With PBE, we obtain for rocksalt cadmium(II) selenide (remark: without LO-TO splitting) a maximum zone-center phonon frequency (no LO-TO splitting) of 81 cm-1. Measurements on CdSe (wurtzite, P63mc) find a zone-centre TO phonon of 166.5 cm⁻¹ (single crystal, A1).
With PBE, we obtain for orthorhombic CaCuOS [Pmmm, No. 47] a distance from copper to the furthest atom in its first coordination sphere of 2.237 Å.
With PBE+rVV10L, we obtain for Pb3ZrTi2O9 [Cmm2] a m$_h$* (harmonic average over directions) of 0.579 m_0.
With optB88-vdW, we obtain for HfTaNbN3 [Imm2] (at 16 GPa) a density of states N(E) averaged over approximately E$_F$ ± 0.2 eV of 0.328 states/eV per atom.
With PBEsol, we obtain for rhombohedral ordered Sn$_{0.5}$Ge$_{0.1}$Si$_{0.4}$ [R3m, No. 160] (-1% biaxial strain in the (11-20) plane) a density of states N(E) averaged over approximately E$_F$ ± 0.2 eV of 0.177 states/eV per atom, an energy relative to the unstrained structure of 1.488 meV per atom and an average of the two in-plane principal stresses (tension taken as positive) of -0.958 GPa.
With PBEsol, we obtain for trigonal Cd$_2$Sn$_2$S$_3$Te [P3m1, No. 156] (on the lattice of Cd2Zn2S3Te) a density of states N(E) averaged over approximately E$_F$ ± 0.2 eV of 0.415 states/eV per atom.
Calculations on trigonal PtReS$_3$Se [P3m1, No. 156] with PET-OMat-S (machine-learned potential) (remark: doubtful: it includes the strain energy of another functional's geometry) yield an E$_f$ of 0.0 eV per atom.
With CHGNet 0.3.0 (machine-learned potential), we obtain for TaW [Cmmm] (-1.2% biaxial strain in the (100) plane) (remark: without LO-TO splitting) a maximum zone-center phonon frequency (no LO-TO splitting) of 105 cm-1.
With RPBE, we obtain for a 2D slab of TaTiS$_4$ a density of states N(E) averaged over approximately E$_F$ ± 0.2 eV of 0.585 states/eV per atom, a spin polarisation in the vicinity of the Fermi level of 36.41 % and a maximum spin magnetic moment on a single atom of 0.325 Bohr magnetons.
With PBE0@PBE, we obtain for monoclinic Li$_2$GaAlO$_4$ [C2/m, No. 12] (+2% biaxial strain in the (001) plane) a computed lowest direct bandgap of 6.943 eV.
Calculations on orthorhombic PtAgCuAl [Pmmm, No. 47] with EAM (force field) (remark: doubtful: it relaxed to a cell whose proportions differ from the given one's by over 8%) yield a volume per atom of 15 Å^3/atom.
Calculations on TiMo6 [Fmmm] (-2.4% biaxial strain in the (010) plane) with r2SCAN yield a density of states N(E) averaged over approximately E$_F$ ± 0.2 eV of 0.665 states/eV per atom.
Calculations on Rb2K4Cr2O7 [P21/c] with r2SCAN yield a maximum spin magnetic moment on a single atom of 1.790 Bohr magnetons.
Calculations on rhombohedral Cd$_5$S$_2$Se$_2$Te [R$\bar{3}$m, No. 166] with PET-OMat-S (machine-learned potential) yield an E$_f$ of -0.4 eV per atom.
Calculations on Li2Eu3Ni6 [Im-3m] with PBE+U yield a volume per atom of 17 Å^3/atom.
With r2SCAN, we obtain for NiAgCu2 [I-4m2] a lattice constant a of 3.709 Å, a c-axis length of 7.346 Å, a ρ of 9.649 g/cm3, a mean nearest-neighbour distance of 2.610 Å, a smallest first-neighbour distance of copper of 2.610 Å and a distance from copper to the furthest atom in its first coordination sphere of 2.623 Å.